Crystal; Space group; Method; Formation energy [eV per atom]; measured
CuHg2AlTeS3; P1; DFT-PBEsol; -0.42; -
VRuPtPd; Pmmm; RPA@r2SCAN; -0.29; -
NiSi2; Fm-3m; DFT-PBEsol; -0.45; formation enthalpy = -94.5 kJ/mol (298 K)
Al3BN4; R3m; DFT-PBEsol; -1.18; -
ordered TiIn0.5Al0.5; I-4m2; MACE-MPA-0 (machine-learned potential); -0.22; -
Cs2AgRhCl6; Fm-3m; PET-OMat-S (machine-learned potential); -1.33; -
Sr4Ir2Pt2C3N; Fmmm; r2SCAN+SOC; -0.44; -
Ta2AsP; Imm2; LAK; -0.73; -